DFT results

CdCr$_2$SeS$_3$ [Imm2] was studied in HSE06, where its magnetic moment equals 0.86 μB per atom.
Within r2SCAN+U, TiTc2O6 [Pbcn] is found to have a magnetic moment of 0.00 μB per atom.
Within r²SCAN, MgSe [I-43d] is found to have a magnetic moment of 0.00 μB per atom.
V$_2$OSe$_2$ [I4/mmm] was studied in r²SCAN, where its magnetic moment equals 0.00 μB per atom.
Within r²SCAN, Ba4GeC3 [C2/m] is found to have a magnetic moment of 0.00 μB per atom.
Li$_2$Cu$_2$MgZnCr$_2$O$_8$ [P2/m] was studied in r2SCAN+U (remark: the magnetic order is undecided), where its magnetic moment equals 0.00 μB per atom.
the Pd-Sn-Bi compound Pd$_2$SnBi$_2$ [P-3m1] was studied in r2SCAN+rVV10, where its magnetic moment equals 0.00 μB per atom.
Within r²SCAN, Fe2AsSe3 [Pm] is found to have a magnetic moment of 0.00 μB per atom.
Within r2SCAN+rVV10, Sc$_2$TiSnO$_6$ (scandium titanium tin oxide) [P-3] is found to have a magnetic moment of 0.00 μB per atom.
MnFeSe2I [I41/amd] was studied in r2SCAN+rVV10, where its magnetic moment equals 0.95 μB per atom.
Hf$_9$Ta$_{10}$O$_{16}$H$_{13}$ [I-4m2] was studied in r2SCAN+rVV10, where its magnetic moment equals 0.00 μB per atom.
Within r2SCAN+U, Cr2Si5O12 [P1] is found to have a magnetic moment of 0.00 μB per atom.
KLa$_4$AlTi$_2$O$_{12}$ [P4/mmm] was studied in B3LYP, where its magnetic moment equals 0.00 μB per atom.
Sc$_2$Mg$_2$N (scandium magnesium nitride) [P-3m1] was studied in r²SCAN (remark: the magnetic order is undecided), where its magnetic moment equals 0.18 μB per atom.
Within r2SCAN+U+rVV10, ZrSnGeO$_6$ [Pca2$_1$] is found to have a magnetic moment of 0.00 μB per atom.
Within r²SCAN, Rh(BF$_4$)F$_2$ [P-1] is found to have a magnetic moment of 0.00 μB per atom.
Within r²SCAN, YRhWO$_6$ (yttrium rhodium tungsten oxide) [P-1] is found to have a magnetic moment of 0.00 μB per atom.
Within r2SCAN+U, Ca$_2$NiMoO$_6$ (calcium nickel molybdenum oxide) [Cmc2$_1$] is found to have a magnetic moment of 0.00 μB per atom.
Ga3As2P [Imm2] was studied in HSE06, where its magnetic moment equals 0.00 μB per atom.
V2MoO8 [P-1] was studied in r2SCAN+rVV10, where its magnetic moment equals 0.00 μB per atom.
MnZn$_2$As$_2$ (manganese zinc arsenide) [P-3m1] was studied in r²SCAN, where its magnetic moment equals 0.00 μB per atom.
Sc$_2$Mo$_3$Mn$_4$Al$_3$C$_6$ [P-62m] was studied in r²SCAN, where its magnetic moment equals 0.00 μB per atom.
Ti$_9$SnSi$_2$C$_6$ [R3m] was studied in r²SCAN, where its magnetic moment equals 0.00 μB per atom.
Within r2SCAN+rVV10, ZnGa2HfS6 [P-3m1] is found to have a magnetic moment of 0.00 μB per atom.